First-principles data

The V_Ge[0] defect (site 2 of 2) in SnSi3C2Ge2 (P3m1, trigonal) (32-atom cell, from the pure elements) was studied in WC (remark: doubtful: it includes the strain energy of another functional's geometry), where its formation energy E_f equals 0.7 eV.

GaPd6W (P4/mmm, tetragonal) was studied in GGA-PBEsol, where its DOS within ~0.4 eV of EF equals 0.632 states/eV per atom.

Within EAM (force field), the (001) surface of Fe5Co6Al (Immm) (6.0 Å film) is found to have a surface formation energy of 1.8 J m⁻².

A neutral Co vacancy (next to 6 Co and 6 Ru) in Ru3Co5 (Cmm2) (32-atom cell) was studied in r²SCAN+rVV10, where its DOS within ~0.4 eV of EF equals 1.092 states/eV per atom, its electron spin polarization in an energy window around EF equals -15.78 %, its total magnetization of the cell equals 34.53 μB and its maximum local spin moment equals 1.964 μB.

Sn2PbInTi8 (Imm2, orthorhombic) was studied in r²SCAN, where its average distance from In to its 11 nearest neighbors equals 2.938 angstrom.

Within MACE-MPA-0+D3(BJ) (machine-learned potential), ordered Sn0.5Ge0.5Se2 (C2/c, monoclinic) is found to have a volume of 24 Å^3/atom.

Ca2NaKBr6 (R3, rhombohedral) was studied in LDA, where its hole eff. mass (directional harmonic avg.) equals 0.878 mₑ.

In2Al2IrBa (Pmc2_1, orthorhombic) was studied in GGA-PBEsol, where its formation energy from the elements equals -0.4 eV/atom.

Within MACE-MPA-0 (machine-learned potential), the Cu_Ru defect in orthorhombic ruthenium diboride (1 in 8) is found to have a ΔE_sub of 2.5 eV.

Within MACE-MPA-0 (machine-learned potential), the Ga_Pt defect (site 2 of 3) in AlPt3 (P4/mbm, tetragonal) (1 in 24) is found to have a ΔE_sub of -0.4 eV.

Cu substituting for Hg (site 4 of 4) in Hg4Zn3Te7 (Cm) (1 in 12) was studied in LDA (remark: doubtful: it includes the strain energy of another functional's geometry), where its ΔE_sub equals 0.2 eV.

The V_In[0] defect in InSc2S4 (I4_1/amd, tetragonal) (28-atom cell) was studied in GGA-PBEsol, where its DOS within ~0.4 eV of EF equals 0.183 states/eV per atom.